Calculated properties

single Ti_Ir defect on a site 0.7 Å under the stepped (211) surface of Ir | RPBE on rescaled rev-vdW-DF2 geometries (remark: the same calculation in rev-vdW-DF2 missed its lab check on pure metals) | substitution energy of Ti for Ir relative to bulk Ti and bulk Ir: -2.54 eV | energy change on moving the impurity to this site from an equivalent site 4.6 Å below the surface: -0.12 eV
single N-for-O substitution in an amorphous oxide with cation composition In:Ga:Zn = 2:2:1, at an O site with original bond lengths of 1.85 and 1.86 Å (Ga–O) and 2.25 Å (In–O) | DD-PBE0 (remark: a learned potential made the glass; not checked against measurements, and a related check on crystals missed; a single hole may be bound too weakly; one site in one model) | donor level (0/+) below E_c: 1.61 eV | acceptor level (-/0) below E_c: 0.96 eV | donor level (0/+) above E_v: 1.81 eV | acceptor level (-/0) above E_v: 2.46 eV
ditungsten nitride [I4_1/amd], random distribution of tungsten vacancies, defect-to-lattice-site ratio 6.2:100, corresponding to 9% of the tungsten positions | DFT-PBEsol | theoretical density: 16.6 g/cm^3 | (V − V_perfect)/V_perfect at equal number of lattice sites (uncertainty ≥ 0.5 pp): -2.3 %
loss of one H atom from adsorbed SiH2F2 to the Mo(111) surface, leaving SiHF2* and H* | r²SCAN+rVV10//rev-vdW-DF2 (remark: not checked against measurements) | ΔE_rxn (species adsorbed separately): -1.41 eV